First-principles data

We ran r2SCAN on the (10-10) facet of CsSnP (space group P6₃mc, #186) and found that its surface energy is 0.37 J m-2. We ran r2SCAN on the (010) facet of ordered Sc₀.₂₅Al₀.₇₅N (space group Cm, #8) and found that its surface energy is 1.89 J m-2. We ran r2SCAN on the (001) surface of ZnGeO3 (space group C2/c) and found that its surface energy is 0.55 J m-2. When the (0001) surface of MgPdUO6 (space group P312) is calculated with r2SCAN (remark: may be polar), the surface energy is 1.20 J m-2. When the (10-10) facet of Ti₃N (space group R-3c, #167) is calculated with r2SCAN, the surface energy is 2.48 J m-2. We ran r2SCAN on the (331) facet of ZrVZn₄ (space group F-43m, #216) and found that its surface energy is 1.80 J m-2. We ran r2SCAN+rVV10 on the (101) facet of In₄TiO₄ (space group I-4, #82) and found that its surface energy is 0.34 J m-2. When the (10-11) facet of Sc₂Pd₆B (space group R-3m, #166) is calculated with r2SCAN, the surface energy is 1.36 J m-2. When the (120) facet of Mg₅Ag₄Ga₂ (space group Pbam, #55) is calculated with r2SCAN, the surface energy is 0.87 J m-2. When the (102) facet of Cs₂Cu₂MgI₃Br₃ (space group P2₁/m, #11) is calculated with r2SCAN+rVV10, the surface energy is 0.20 J m-2. We ran r2SCAN+rVV10 on the (0001) facet of K₂La₂Se₃ (space group R-3m, #166) and found that its surface energy is 0.21 J m-2. When the (0001) surface of MgBe2(PO4)2 (space group R3) is calculated with r2SCAN (remark: may be polar), the surface energy is 1.07 J m-2. We ran r2SCAN+rVV10 on the (21-34) facet of KBiTe₂ (space group R-3m, #166) and found that its surface energy is 0.38 J m-2. We ran r2SCAN+rVV10 on the (001) surface of Rh4GaGeAs2 (space group Pm) and found that its surface energy is 1.83 J m-2. We ran r2SCAN+rVV10 on the (11-20) facet of ordered In₀.₇₅Ga₀.₂₅N (space group P6₃mc, #186) and found that its surface energy is 1.79 J m-2. We ran r2SCAN on the (11-20) facet of LaYO₃ (lanthanum yttriate) (space group R-3, #148) and found that its surface energy is 1.07 J m-2. When the (20-21) facet of Ir₂B (space group P6₃/mmc, #194) is calculated with r2SCAN, the surface energy is 2.13 J m-2. When the (103) facet of Na₆HgTe₃ (space group I4/mmm, #139) is calculated with r2SCAN+rVV10, the surface energy is 0.27 J m-2. We ran r2SCAN+rVV10 on the (100) facet of CoRh₂S₄ (space group C2/m, #12) (NM calculation) and found that its surface energy is 1.08 J m-2. When the (010) facet of LiPaO₃ (space group Cmcm, #63) is calculated with r2SCAN, the surface energy is 0.40 J m-2. We ran r2SCAN+rVV10 on the (11-20) surface of Ca3Mg2As3 (space group P63/mcm) and found that its surface energy is 0.66 J m-2. When the (0001) surface of KZr2O2N (space group P63/mmc) is calculated with r2SCAN, the surface energy is 0.48 J m-2. We ran r2SCAN+rVV10 on the (110) facet of Cs₃MgI₅ (space group I4/mcm, #140) and found that its surface energy is 0.21 J m-2. We ran r2SCAN on the (100) surface of HgAl2SiO6 (space group P21/c) and found that its surface energy is 0.96 J m-2. When the (010) surface of La3InTe2 (space group Cmcm) is calculated with r2SCAN+rVV10, the surface energy is 0.57 J m-2. We ran r2SCAN on the (21-31) facet of Sr₈Ti₇SiO₂₄ (space group R-3, #148) and found that its surface energy is 1.45 J m-2. When the (0001) facet of Ni₃MnO₆ (space group R3, #146) is calculated with r2SCAN+U, the surface energy is 1.07 J m-2. When the (0001) facet of SrZr₂ON₂ (space group P-3m1, #164) is calculated with r2SCAN, the surface energy is 1.02 J m-2. When the (103) facet of Ca₃TeSeS (space group Imm2, #44) is calculated with r2SCAN, the surface energy is 0.40 J m-2. We ran r2SCAN on the (130) facet of BaCuScS₃ (space group Cmcm, #63) and found that its surface energy is 0.46 J m-2. We ran r2SCAN on the (105) facet of ThCr2Si2-type ScCo₂Si₂ (NM calculation) and found that its surface energy is 2.08 J m-2. We ran r2SCAN on the (21-30) facet of Hf₅BSb₃ (space group P6₃/mcm, #193) and found that its surface energy is 1.23 J m-2.